Relaxed structures from a DFT study of N on Si's site near the interface of pseudomorphic Si0.75Ge0.25 on Si(001)

They can include metastable forms and reference structures, such as a clean host or a free molecule. Learned potentials proposed many of the starting structures, and made any amorphous part.

A periodic cell (Ge30NSi209, net moment 1 μB), relaxed in r2SCAN:
240
Lattice="12.174 0 0 0 12.174 0 0 0 32.9198" pbc="T T T"
Si 7.914 0.6 0.699
Si 11.562 1.853 0.704
Si 3.037 3.032 0.721
Si 6.68 4.287 0.7
Ge 10.343 5.475 0.727
Si 1.828 6.685 0.719
Si 5.469 7.926 0.716
Ge 9.121 9.136 0.724
Ge 0.627 10.309 0.702
Si 4.268 11.565 0.727
Ge 0.011 0.026 2.103
Si 3.656 1.216 2.096
Ge 7.309 2.444 2.098
Si 10.966 3.631 2.122
Si 2.405 4.85 2.075
Si 6.106 6.109 2.069
Si 9.752 7.311 2.135
Si 1.229 8.481 2.122
Si 4.859 9.739 2.103
Si 8.473 10.979 2.103
Si 1.859 0.612 3.489
Si 5.469 1.796 3.478
Si 9.161 3.026 3.499
Si 0.6 4.275 3.477
Ge 4.249 5.496 3.453
Si 7.913 6.709 3.455
Si 11.581 7.898 3.498
Si 3.04 9.136 3.483
Si 6.674 10.351 3.483
Ge 10.306 11.568 3.518
Si 7.303 8.513 4.817
Si 2.465 10.974 4.846
Si 6.088 0.002 4.861
Si 9.717 1.239 4.922
Ge 1.202 2.437 4.894
Ge 4.867 3.626 4.894
Ge 8.533 4.878 4.876
Si 0.003 6.077 4.878
Si 3.613 7.318 4.858
Si 10.976 9.714 4.857
Si 1.824 6.684 6.245
Ge 5.482 7.88 6.225
Ge 9.144 9.072 6.239
Si 4.261 11.614 6.224
Si 7.885 0.629 6.256
Si 11.526 1.832 6.306
Si 3.028 3.051 6.304
Si 6.705 4.25 6.283
Si 10.382 5.464 6.281
Ge 0.622 10.377 6.255
Si 3.655 1.227 7.641
Si 7.303 2.438 7.644
Si 2.429 4.879 7.648
Si 6.08 6.049 7.649
Si 1.208 8.499 7.606
Ge 4.883 9.782 7.62
Si 0.006 0.043 7.682
Si 10.946 3.658 7.683
Si 9.736 7.241 7.665
Ge 8.531 10.958 7.655
Si 1.844 0.658 9.036
Si 5.477 1.85 9
Si 9.103 3.042 9.045
Si 0.616 4.27 9.034
Si 4.261 5.444 9.017
Si 7.902 6.642 9.008
Ge 3.005 9.147 9.016
Si 6.699 10.324 9.047
Si 10.376 11.573 9.049
Ge 11.581 7.899 9.052
Ge 6.121 0.021 10.391
Si 9.739 1.217 10.39
Si 1.281 2.496 10.425
Si 4.873 3.639 10.407
Si 8.451 4.858 10.421
Ge 3.649 7.274 10.427
Ge 7.283 8.457 10.442
Si 10.945 9.753 10.432
Si 2.374 10.989 10.389
Si 0.062 6.057 10.454
Si 7.954 0.632 11.799
Ge 11.605 1.802 11.764
Si 3.087 3.119 11.848
Si 6.626 4.289 11.839
Ge 10.32 5.507 11.758
Si 9.121 9.15 11.798
Si 0.604 10.334 11.781
Ge 4.221 11.579 11.768
Si 1.873 6.636 11.881
Si 5.45 7.807 11.881
Si 7.348 2.47 13.132
Si 1.216 8.505 13.13
Si 3.628 1.244 13.15
Ge 11.035 3.683 13.189
Si 9.624 7.311 13.153
Ge 4.862 9.709 13.183
Si 8.521 10.973 13.161
Si 0.018 12.129 13.17
Si 2.709 4.948 13.343
Si 5.837 5.979 13.347
Si 1.854 0.532 14.516
Ge 5.461 1.944 14.516
Si 9.135 3.099 14.536
Si 0.768 4.275 14.533
N 4.27 5.472 14.536
Si 7.79 6.684 14.535
Ge 11.514 7.914 14.51
Si 3.038 8.987 14.541
Si 6.705 10.394 14.547
Si 10.353 11.554 14.518
Si 4.789 3.943 15.729
Si 3.74 7.035 15.723
Si 6.062 0.047 15.906
Ge 9.72 1.229 15.899
Ge 1.242 2.39 15.911
Si 8.508 4.906 15.902
Ge 0.022 6.052 15.927
Si 7.298 8.545 15.897
Si 10.943 9.76 15.913
Si 2.455 10.867 15.886
Si 3.104 3.12 17.208
Si 6.634 4.32 17.191
Si 1.924 6.66 17.223
Si 5.452 7.856 17.181
Si 4.251 11.556 17.245
Si 7.872 0.611 17.282
Si 11.56 1.825 17.3
Si 10.324 5.467 17.286
Si 9.124 9.133 17.265
Si 0.614 10.342 17.255
Si 3.677 1.252 18.571
Si 7.253 2.471 18.578
Si 10.943 3.651 18.645
Si 2.439 4.864 18.637
Si 6.093 6.104 18.619
Si 9.744 7.309 18.628
Si 1.264 8.503 18.58
Si 4.852 9.702 18.571
Si 8.509 10.955 18.628
Si 0.005 12.165 18.629
Si 1.842 0.639 19.954
Si 5.473 1.83 19.977
Si 9.092 3.051 19.966
Si 0.605 4.265 19.992
Si 4.269 5.483 19.986
Si 7.916 6.702 19.988
Si 11.597 7.904 19.957
Si 3.05 9.133 19.974
Si 6.677 10.32 19.961
Si 10.344 11.561 19.983
Si 9.72 1.221 21.33
Si 1.216 2.438 21.345
Si 4.868 3.654 21.348
Si 8.515 4.871 21.347
Si 0.004 6.092 21.349
Si 3.655 7.309 21.346
Si 10.97 9.731 21.329
Si 2.446 10.975 21.322
Si 6.08 12.162 21.323
Si 7.302 8.522 21.35
Si 7.905 0.598 22.696
Si 11.553 1.83 22.695
Si 3.04 3.049 22.709
Si 6.693 4.259 22.712
Si 10.347 5.48 22.705
Si 1.829 6.702 22.71
Si 5.478 7.914 22.713
Si 9.14 9.128 22.7
Si 0.616 10.36 22.691
Si 4.261 11.57 22.701
Si 12.168 0.005 24.061
Si 3.651 1.22 24.068
Si 7.302 2.426 24.066
Si 10.955 3.654 24.069
Si 2.433 4.874 24.074
Si 6.085 6.086 24.076
Si 9.738 7.304 24.07
Si 1.219 8.534 24.065
Si 4.869 9.744 24.069
Si 8.525 10.954 24.066
Si 1.821 0.614 25.429
Si 5.476 1.825 25.434
Si 9.128 3.04 25.431
Si 0.606 4.264 25.435
Si 4.259 5.479 25.438
Si 7.914 6.695 25.436
Si 11.566 7.919 25.431
Si 3.043 9.137 25.433
Si 6.697 10.348 25.432
Si 10.348 11.568 25.433
Si 6.086 -0.001 26.798
Si 9.739 1.219 26.801
Si 1.216 2.439 26.799
Si 4.869 3.651 26.798
Si 8.518 4.865 26.798
Si 12.172 6.092 26.798
Si 3.65 7.309 26.796
Si 7.305 8.522 26.798
Si 10.955 9.742 26.799
Si 2.432 10.963 26.796
Si 7.909 0.61 28.163
Si 11.566 1.831 28.166
Si 3.044 3.046 28.164
Si 6.692 4.258 28.165
Si 10.344 5.476 28.161
Si 1.826 6.7 28.162
Si 5.477 7.912 28.158
Si 9.129 9.134 28.164
Si 0.609 10.351 28.161
Si 4.258 11.568 28.163
Si 0.004 0.003 29.527
Si 3.652 1.222 29.532
Si 7.299 2.433 29.532
Si 10.956 3.655 29.535
Si 2.436 4.874 29.526
Si 6.078 6.085 29.526
Si 9.732 7.302 29.523
Si 1.219 8.526 29.527
Si 4.87 9.737 29.521
Si 8.52 10.961 29.53
Si 1.827 0.61 30.897
Si 5.474 1.828 30.904
Si 9.124 3.041 30.895
Si 0.615 4.265 30.894
Si 4.255 5.481 30.9
Si 7.902 6.698 30.886
Si 11.562 7.908 30.88
Si 3.052 9.127 30.891
Si 6.69 10.351 30.891
Si 10.35 11.574 30.888
Si 8.495 4.868 32.245
Si 7.275 8.517 32.249
Si 10.952 9.736 32.228
Si 2.472 10.96 32.248
Si 9.741 1.219 32.266
Si 1.218 2.438 32.261
Si 4.856 3.654 32.27
Si 0.017 6.097 32.252
Si 3.649 7.305 32.273
Si 6.085 12.172 32.266

A periodic cell (Ge30NSi209, charge -1), relaxed in r2SCAN:
240
Lattice="12.174 0 0 0 12.174 0 0 0 32.9198" pbc="T T T"
Si 7.904 0.595 0.697
Si 11.553 1.849 0.705
Si 3.027 3.029 0.722
Si 6.669 4.282 0.698
Ge 10.331 5.465 0.724
Si 1.818 6.681 0.72
Si 5.459 7.923 0.713
Ge 9.111 9.13 0.722
Ge 0.618 10.306 0.703
Si 4.256 11.565 0.725
Ge 12.168 0.019 2.106
Si 3.639 1.211 2.099
Ge 7.29 2.436 2.095
Si 10.947 3.622 2.124
Si 2.387 4.845 2.077
Si 6.085 6.102 2.064
Si 9.73 7.299 2.128
Si 1.211 8.474 2.122
Si 4.838 9.735 2.096
Si 8.455 10.971 2.099
Si 7.887 6.702 3.449
Si 1.84 0.607 3.492
Si 5.45 1.79 3.481
Si 9.136 3.016 3.498
Si 0.58 4.268 3.479
Ge 4.229 5.491 3.454
Si 11.556 7.882 3.489
Si 3.021 9.131 3.481
Si 6.648 10.348 3.474
Ge 10.285 11.557 3.515
Si 7.261 8.507 4.802
Si 10.941 9.691 4.844
Si 2.442 10.965 4.846
Si 9.684 1.224 4.921
Ge 1.173 2.43 4.899
Ge 4.841 3.618 4.896
Ge 8.499 4.869 4.869
Si 12.148 6.068 4.88
Si 3.585 7.312 4.859
Si 6.064 12.167 4.863
Si 1.795 6.674 6.246
Ge 5.451 7.872 6.227
Ge 9.093 9.068 6.218
Ge 0.588 10.347 6.232
Si 4.238 11.604 6.229
Si 7.854 0.616 6.268
Si 11.487 1.82 6.302
Si 3.001 3.043 6.306
Si 6.676 4.244 6.287
Si 10.341 5.458 6.273
Si 12.133 0.002 7.646
Si 3.626 1.216 7.643
Si 2.396 4.869 7.649
Si 9.667 7.241 7.638
Si 1.178 8.488 7.607
Ge 4.85 9.768 7.63
Si 7.266 2.429 7.65
Si 10.891 3.648 7.675
Si 6.039 6.04 7.654
Ge 8.49 10.935 7.665
Si 1.789 0.603 8.984
Si 5.443 1.853 9.014
Si 0.563 4.253 9.007
Si 4.226 5.433 9.027
Si 7.855 6.634 9.015
Ge 11.504 7.908 9
Ge 2.981 9.121 9.033
Si 10.342 11.56 9.043
Si 9.052 3.046 9.065
Si 6.661 10.298 9.072
Si 1.207 2.424 10.339
Ge 6.088 0.014 10.393
Si 9.699 1.203 10.384
Si 4.811 3.63 10.432
Si 12.137 6.07 10.373
Si 10.923 9.745 10.428
Si 2.352 10.978 10.387
Si 8.371 4.86 10.455
Ge 3.603 7.245 10.459
Ge 7.237 8.425 10.483
Ge 11.564 1.785 11.749
Si 2.946 3.071 11.749
Ge 10.276 5.495 11.745
Si 7.921 0.628 11.8
Si 1.738 6.592 11.789
Si 9.106 9.144 11.802
Si 0.595 10.309 11.787
Ge 4.194 11.592 11.78
Si 6.542 4.308 11.906
Si 5.404 7.766 11.95
Si 3.588 1.282 13.133
Si 7.299 2.462 13.136
Si 2.528 4.883 13.137
Si 1.251 8.468 13.112
Ge 10.945 3.652 13.179
Si 9.682 7.326 13.158
Ge 4.87 9.725 13.186
Si 8.52 10.977 13.162
Si 0.014 12.122 13.161
Si 5.88 6.009 13.527
Si 0.703 4.245 14.417
Si 1.856 0.52 14.512
Ge 5.413 2.01 14.522
Si 9.079 3.089 14.536
Ge 11.567 7.919 14.511
Si 3.086 8.93 14.542
Si 10.359 11.556 14.517
Si 7.885 6.725 14.558
Si 6.712 10.418 14.559
N 4.848 5.681 15.007
Si 4.934 4.055 15.811
Si 3.934 7.041 15.796
Si 6.067 0.094 15.898
Ge 9.739 1.24 15.897
Ge 1.268 2.425 15.865
Si 8.56 4.92 15.92
Ge 0.089 6.026 15.884
Si 7.348 8.581 15.918
Si 10.98 9.767 15.91
Si 2.489 10.843 15.869
Si 3.144 3.175 17.17
Si 2.003 6.643 17.183
Si 0.653 10.347 17.249
Si 4.273 11.573 17.24
Si 7.895 0.622 17.285
Si 11.602 1.841 17.28
Si 6.746 4.314 17.281
Si 10.397 5.473 17.275
Si 5.538 7.935 17.269
Si 9.174 9.154 17.277
Si 3.707 1.292 18.539
Si 1.318 8.493 18.548
Si 0.043 0.006 18.615
Si 7.327 2.463 18.63
Si 10.988 3.656 18.644
Si 2.475 4.875 18.643
Si 9.789 7.312 18.622
Si 4.903 9.762 18.617
Si 8.546 10.974 18.634
Si 6.152 6.127 18.653
Si 1.881 0.661 19.937
Si 11.647 7.908 19.941
Si 5.502 1.842 19.975
Si 9.158 3.053 19.996
Si 0.643 4.273 19.995
Si 4.308 5.498 19.991
Si 7.972 6.717 20.01
Si 3.082 9.146 19.971
Si 6.726 10.356 19.992
Si 10.386 11.579 19.98
Si 6.112 0.015 21.342
Si 1.25 2.445 21.346
Si 4.899 3.664 21.35
Si 0.036 6.101 21.348
Si 3.685 7.322 21.347
Si 11.009 9.737 21.316
Si 2.473 10.991 21.311
Si 9.77 1.224 21.351
Si 8.557 4.879 21.361
Si 7.341 8.538 21.361
Si 7.939 0.616 22.708
Si 11.595 1.836 22.709
Si 3.071 3.056 22.711
Si 6.724 4.267 22.715
Si 10.383 5.49 22.715
Si 1.858 6.712 22.71
Si 5.508 7.923 22.714
Si 9.18 9.141 22.701
Si 0.646 10.373 22.686
Si 4.286 11.577 22.701
Si 0.022 0.008 24.07
Si 3.673 1.225 24.071
Si 7.328 2.439 24.076
Si 10.984 3.661 24.076
Si 2.456 4.881 24.074
Si 6.108 6.093 24.076
Si 9.764 7.314 24.074
Si 1.242 8.543 24.062
Si 4.891 9.75 24.07
Si 8.552 10.963 24.068
Si 1.845 0.617 25.435
Si 5.497 1.829 25.435
Si 9.152 3.049 25.437
Si 0.631 4.271 25.44
Si 4.28 5.484 25.438
Si 7.935 6.702 25.436
Si 11.589 7.928 25.433
Si 3.063 9.142 25.433
Si 6.719 10.353 25.43
Si 10.369 11.575 25.438
Si 6.1 0.001 26.798
Si 9.754 1.224 26.805
Si 1.231 2.441 26.802
Si 4.881 3.654 26.799
Si 8.533 4.871 26.801
Si 0.013 6.097 26.8
Si 3.662 7.311 26.796
Si 7.317 8.525 26.798
Si 10.969 9.746 26.802
Si 2.447 10.964 26.799
Si 7.92 0.611 28.163
Si 11.578 1.834 28.169
Si 3.056 3.047 28.166
Si 6.703 4.261 28.164
Si 10.357 5.481 28.163
Si 1.837 6.703 28.164
Si 5.487 7.914 28.158
Si 9.139 9.136 28.165
Si 0.62 10.354 28.164
Si 4.27 11.569 28.165
Si 0.007 0.003 29.528
Si 3.655 1.22 29.532
Si 7.301 2.432 29.531
Si 10.96 3.656 29.536
Si 2.439 4.874 29.527
Si 6.081 6.085 29.525
Si 9.736 7.303 29.524
Si 1.222 8.526 29.529
Si 4.874 9.736 29.521
Si 8.523 10.961 29.531
Si 1.827 0.61 30.897
Si 5.474 1.827 30.904
Si 9.125 3.039 30.893
Si 0.616 4.265 30.895
Si 4.256 5.48 30.9
Si 7.902 6.696 30.885
Si 11.563 7.908 30.882
Si 3.052 9.126 30.892
Si 6.69 10.35 30.89
Si 10.351 11.573 30.889
Si 8.486 4.862 32.242
Si 7.268 8.512 32.247
Si 10.946 9.733 32.228
Si 2.463 10.958 32.248
Si 9.735 1.216 32.266
Si 1.212 2.434 32.263
Si 4.848 3.65 32.269
Si 0.01 6.093 32.254
Si 3.64 7.301 32.272
Si 6.077 12.168 32.265

A periodic cell (Ge30NSi209, net moment 1 μB), relaxed in r2SCAN:
240
Lattice="12.174 0 0 0 12.174 0 0 0 32.9198" pbc="T T T"
Si 7.918 0.593 0.699
Si 11.565 1.846 0.704
Si 3.04 3.025 0.721
Si 6.684 4.281 0.7
Ge 10.345 5.467 0.727
Si 1.831 6.677 0.718
Si 5.473 7.919 0.715
Ge 9.125 9.129 0.723
Ge 0.631 10.302 0.701
Si 4.274 11.557 0.727
Ge 0.017 0.016 2.1
Si 3.662 1.206 2.094
Ge 7.314 2.436 2.097
Si 10.968 3.621 2.121
Si 2.408 4.841 2.074
Si 6.11 6.101 2.068
Si 9.755 7.301 2.132
Si 1.233 8.47 2.119
Si 4.865 9.728 2.102
Si 8.479 10.97 2.101
Si 1.868 0.595 3.483
Si 5.476 1.782 3.477
Si 9.166 3.011 3.5
Si 0.605 4.261 3.475
Ge 4.254 5.482 3.451
Si 7.919 6.696 3.454
Si 11.586 7.882 3.493
Si 3.046 9.119 3.477
Si 6.683 10.334 3.481
Ge 10.314 11.553 3.513
Si 7.313 8.497 4.819
Si 2.472 10.953 4.838
Si 9.725 1.22 4.92
Ge 1.212 2.419 4.886
Ge 4.874 3.61 4.891
Ge 8.54 4.864 4.874
Si 0.008 6.062 4.875
Si 3.62 7.302 4.856
Si 10.979 9.695 4.851
Si 6.097 12.158 4.855
Si 1.831 6.661 6.24
Ge 5.491 7.859 6.222
Ge 9.157 9.05 6.242
Ge 0.628 10.348 6.243
Si 4.27 11.587 6.213
Si 7.895 0.598 6.253
Si 11.541 1.809 6.296
Si 3.035 3.029 6.299
Si 6.715 4.229 6.278
Si 10.389 5.447 6.279
Si 3.662 1.196 7.626
Si 7.317 2.41 7.631
Si 2.438 4.857 7.643
Si 6.092 6.028 7.645
Si 1.215 8.474 7.6
Ge 4.891 9.759 7.617
Si 0.009 0.008 7.665
Si 10.967 3.637 7.67
Si 9.751 7.221 7.673
Ge 8.535 10.929 7.663
Si 1.847 0.612 9.012
Si 5.491 1.808 8.976
Si 9.13 3.007 9.019
Si 0.629 4.251 9.034
Si 4.274 5.415 9.007
Si 7.912 6.619 9.007
Ge 3.011 9.121 9.006
Si 10.389 11.543 9.046
Ge 11.604 7.869 9.065
Si 6.701 10.284 9.058
Si 9.754 1.191 10.382
Si 1.279 2.443 10.385
Si 4.892 3.595 10.372
Si 8.498 4.821 10.384
Ge 3.657 7.249 10.413
Si 10.952 9.726 10.436
Si 2.377 10.955 10.382
Ge 6.125 12.164 10.389
Si 0.097 6.033 10.48
Ge 7.274 8.414 10.466
Si 7.972 0.595 11.785
Ge 11.615 1.787 11.759
Si 3.092 3.032 11.776
Si 6.685 4.219 11.768
Ge 10.335 5.491 11.758
Si 9.123 9.122 11.799
Si 0.61 10.31 11.785
Ge 4.227 11.527 11.762
Si 1.926 6.606 11.914
Si 5.431 7.742 11.906
Si 3.646 1.202 13.134
Si 7.381 2.43 13.113
Si 1.216 8.486 13.148
Ge 11.078 3.683 13.19
Si 9.6 7.284 13.158
Ge 4.856 9.667 13.197
Si 8.527 10.945 13.158
Si 0.024 12.118 13.169
Si 2.819 4.833 13.294
Si 5.826 5.821 13.292
N 4.423 5.027 14.177
Si 1.841 0.589 14.513
Ge 5.503 1.851 14.496
Si 9.16 3.094 14.525
Si 0.822 4.307 14.533
Si 7.745 6.639 14.533
Ge 11.491 7.92 14.512
Si 6.71 10.358 14.544
Si 10.353 11.553 14.516
Si 2.982 9.122 14.57
Si 4.81 3.885 15.57
Si 6.078 -0.001 15.907
Ge 9.722 1.229 15.897
Ge 1.225 2.427 15.915
Si 8.521 4.897 15.897
Ge 0.034 6.079 15.926
Si 7.284 8.521 15.898
Si 10.932 9.77 15.92
Si 2.42 10.969 15.909
Si 3.602 7.431 16.031
Si 6.601 4.351 17.131
Si 3.113 3.18 17.152
Si 7.868 0.624 17.28
Si 11.548 1.848 17.303
Si 10.329 5.484 17.279
Si 1.824 6.75 17.343
Si 5.473 7.978 17.294
Si 9.108 9.142 17.264
Si 0.59 10.379 17.271
Si 4.246 11.597 17.258
Si 7.226 2.505 18.549
Si 12.164 0.026 18.642
Si 3.679 1.316 18.552
Si 10.934 3.675 18.645
Si 2.439 4.896 18.631
Si 6.072 6.122 18.609
Si 9.734 7.326 18.631
Si 8.501 10.975 18.633
Si 1.195 8.58 18.667
Si 4.857 9.798 18.653
Si 1.844 0.678 19.943
Si 5.468 1.868 19.975
Si 9.069 3.081 19.951
Si 0.603 4.286 19.987
Si 4.259 5.511 19.991
Si 7.899 6.718 19.981
Si 11.544 7.947 20.009
Si 3.036 9.174 20.007
Si 6.687 10.384 20.011
Si 10.33 11.588 19.993
Si 9.7 1.254 21.327
Si 1.209 2.464 21.347
Si 8.504 4.894 21.347
Si 2.437 11.022 21.335
Si 6.079 0.045 21.352
Si 4.861 3.683 21.352
Si 12.169 6.113 21.352
Si 3.645 7.335 21.355
Si 7.292 8.543 21.353
Si 10.936 9.772 21.366
Si 7.902 0.637 22.719
Si 11.541 1.853 22.692
Si 3.034 3.071 22.713
Si 6.686 4.283 22.718
Si 10.339 5.496 22.707
Si 1.82 6.722 22.715
Si 5.471 7.936 22.719
Si 9.114 9.151 22.724
Si 0.606 10.391 22.7
Si 4.256 11.602 22.714
Si 12.155 0.031 24.068
Si 3.643 1.247 24.08
Si 7.297 2.459 24.084
Si 10.947 3.672 24.072
Si 2.427 4.894 24.078
Si 6.079 6.108 24.082
Si 9.732 7.32 24.075
Si 1.213 8.557 24.067
Si 4.862 9.767 24.073
Si 8.507 10.98 24.081
Si 1.812 0.633 25.434
Si 5.471 1.845 25.444
Si 9.126 3.059 25.442
Si 0.601 4.278 25.438
Si 4.254 5.495 25.442
Si 7.91 6.709 25.442
Si 11.562 7.934 25.433
Si 3.038 9.153 25.436
Si 6.685 10.367 25.443
Si 10.339 11.584 25.44
Si 6.077 0.016 26.807
Si 9.733 1.233 26.808
Si 1.211 2.454 26.805
Si 4.864 3.668 26.806
Si 8.516 4.881 26.807
Si 12.169 6.105 26.8
Si 3.646 7.323 26.799
Si 7.301 8.536 26.802
Si 10.951 9.755 26.801
Si 2.425 10.978 26.798
Si 7.905 0.618 28.169
Si 11.563 1.838 28.171
Si 3.041 3.055 28.169
Si 6.69 4.267 28.17
Si 10.344 5.486 28.166
Si 1.824 6.708 28.164
Si 5.475 7.92 28.161
Si 9.127 9.142 28.166
Si 0.606 10.358 28.164
Si 4.251 11.577 28.168
Si 0.002 0.008 29.529
Si 3.648 1.228 29.536
Si 7.296 2.439 29.536
Si 10.954 3.662 29.538
Si 2.434 4.881 29.529
Si 6.077 6.092 29.529
Si 9.732 7.309 29.526
Si 1.218 8.532 29.529
Si 4.868 9.743 29.522
Si 8.518 10.966 29.532
Si 1.827 0.61 30.9
Si 5.473 1.828 30.907
Si 9.125 3.042 30.897
Si 0.615 4.266 30.895
Si 4.256 5.481 30.902
Si 7.903 6.699 30.887
Si 11.563 7.909 30.882
Si 3.053 9.126 30.892
Si 6.69 10.351 30.891
Si 10.351 11.574 30.89
Si 8.496 4.867 32.245
Si 7.277 8.516 32.248
Si 10.954 9.735 32.228
Si 2.474 10.958 32.249
Si 9.743 1.218 32.266
Si 1.219 2.436 32.263
Si 4.857 3.653 32.272
Si 0.018 6.095 32.253
Si 3.65 7.304 32.273
Si 6.087 12.171 32.267
